- Mn0.222Pd0.778NiAs in P-62m, random alloy: r2SCAN mean abs. μ<sub>spin</sub> in Mn spheres 3.66 Bohr magnetons, mean abs. μ<sub>spin</sub> in Ni spheres 0.06 Bohr magnetons
- DyMoO4Cl in C2/m, Zr on Dy's site: DD-RSH-CAM (remark: further charges may be stable; 4f levels left out) (0/+1) thermodynamic transition level above the valence band edge 3.54 eV, (0/+1) thermodynamic transition level below the conduction band edge 1.69 eV
- LaO<sub>6</sub>SbTi in P312, No. 149, (11-20) surface plane, terminated by 2 O over O: r2SCAN filled surface-state position with respect to the VB maximum 0.35 eV, tensile surface stress τ averaged over in-plane directions 0.9 N/m
- O<sub>4</sub>ScTa in Pnc2, No. 30, O vacancy, Wyck. 4c, x/a = 0.19, y/b = 0.21, z/c = 0.29: r2SCAN with HSE06 band edges (remark: further charges may be stable) (+1/+2) thermodynamic transition level above the valence band edge 3.62 eV, (+1/+2) thermodynamic transition level below the conduction band edge 1.62 eV, (0/+1) thermodynamic transition level above the valence band edge 4.26 eV, (0/+1) thermodynamic transition level below the conduction band edge 0.98 eV
- KNbPdTe<sub>3</sub> in P2<sub>1</sub>/m, No. 11, (10-1) surface plane, terminated by PdTe over Te: r2SCAN+rVV10 tensile surface stress τ averaged over in-plane directions -0.2 N/m
- HfO<sub>4</sub>Zr in Pc, No. 7, Ta substituting for Hf complexed with La substituting for Zr, ordered mixed crystal: PBE0 metastable (-2/-1) thermodynamic transition level above the valence band edge 5.57 eV, metastable (-3/-2) thermodynamic transition level above the valence band edge 5.53 eV
- ZnTe in F-43m, H migration by the interstitial mechanism, zinc-blende, charge -1: r2SCAN 3D migration barrier 1.05 eV
- Ba<sub>2</sub>Sn<sub>0.611</sub>Zr<sub>0.389</sub>O<sub>4</sub> in I4/mmm, No. 139, random mixed crystal: r2SCAN ΔH<sub>mix</sub> -3.6 meV/atom, enthalpic interaction parameter -0.105 eV per shared site, theoretical density 6.37 g/cc, relative volume of mixing ΔV<sub>mix</sub>/V<sub>Vegard</sub> -0.1 %
- As<sub>2</sub>BaCa in P-6m2, No. 187, (10-11) surface plane, terminated by a half-occupied layer of As over Ca, from the bulk band edges: HSE06 valence band maximum below the vacuum level 3.86 eV
- Nb2Rh2GaSb in I-42d, (110) surface, ending in Nb2Rh2GaSb over Nb2Rh2GaSb, from the bulk band edges: HSE06 valence band maximum below the vacuum level 4.48 eV
- low quartz (O<sub>2</sub>Si), Ge substituting for Si complexed with C substituting for Si: r2SCAN E<sub>b</sub> (C<sub>Si</sub>[0] + Ge<sub>Si</sub>[0] -> (C<sub>Si</sub>-Ge<sub>Si</sub>)[0], positive if bound) 0.20 eV
- O<sub>5</sub>Sc<sub>5</sub>Si in C2/m, No. 12: r2SCAN volume per atom 14.3 A^3/atom
- C<sub>3</sub>Mo<sub>2</sub>Ti<sub>2</sub> in C2/m, No. 12, (31-1) surface plane, terminated by C3Mo2Ti2 over C3Mo2Ti2: r2SCAN work function φ 4.00 eV
- BiSb3O9 in P21/m, Pb on Bi's site: HSE06 (0/+1) thermodynamic transition level above the valence band edge 0.82 eV, (0/+1) thermodynamic transition level below the conduction band edge 2.86 eV, (-1/0) thermodynamic transition level above the valence band edge 0.98 eV, (-1/0) thermodynamic transition level below the conduction band edge 2.70 eV
- zinc-blende GaSb in F-43m, C on Sb's site, in the growth that favours it most: r2SCAN+rVV10 with HSE06 band edges ΔH<sub>f</sub> (E<sub>F</sub> = E<sub>VBM</sub> + E<sub>g</sub>/2) 1.96 eV
- Sc<sub>5</sub>SiSn<sub>3</sub> in P6<sub>3</sub>/mcm, No. 193, (10-10) surface plane, terminated by Sn over Sc: r2SCAN tensile surface stress τ averaged over in-plane directions 1.3 N/m